Computed values

## RaNiSi in C2/m, (001)-oriented surface, no spin
r²SCAN results
WF: 1.84 eV

## TiNb in Pm-3m, (110) surface
r²SCAN results
WF: 4.46 eV

## CsSrI3 in Cmcm
HSE06 results
theoretical minimum direct band gap: 4.90 eV

## La2Ru2Al3 in I213
r²SCAN results
formation energy: -0.22 eV atom⁻¹

## NdFeSi in P4/nmm, no spin
r²SCAN results
remark: 4f levels left out
theoretical E_gap: 0.00 eV

## PbLu3V4O16 in I-4, gap: HSE06, wavelength: 589, thickness: 500
r2SCAN with independent particles and HSE06's gap, where absorption reaches 1 per μm results
remark: by direct transitions alone, 0.02 eV above the indirect gap
optical absorption edge taken at α = 1 μm⁻¹: 1.59 eV

## GaAs strained by −1% and capped with AlGaP2, cation layer first
PBE results
remark: positive if it keeps its carrier in the second material
valence band discontinuity: 0.593 eV
ΔE_c: 0.240 eV

## Cs2TiS3 in Cmcm
r2SCAN+rVV10 results
theoretical E_gap: 1.53 eV

## SrHfS3 in Pm-3m
r²SCAN results
average volume per atom: 24.4 A^3/atom

## Sr-doped Cu2O (10^15 cm⁻³) grown at 1100 °C with an anion share of 0
r2SCAN results
decimal logarithm of the compensation charge density in cm⁻³: 17.31

## CsLiIr4Si3 in P4/mmm
PBE results
average volume per atom: 19.0 A^3/atom

## spinel CdAl2O4, ion: O, by: vacancy, directions: 1
r2SCAN (on a learned potential's structures, which DFT didn't relax again where its forces were small, with any size correction from that potential's own relaxations) results
activation energy for oxygen vacancy hopping: 0.48 eV